CuPS (Pnma) by DFT (r2SCAN) → volume 17.3 Å³ per atom
hafnium oxide HfO2 (Pbcn, no. 60) by DFT (r2SCAN) → mean electronic relative permittivity 4.384, long-wavelength refractive index (mean over directions) 2.094 [expt.: HfO2 (phase not stated): electronic permittivity = 4 (refractive index squared), refractive index = 1.95 (infrared)]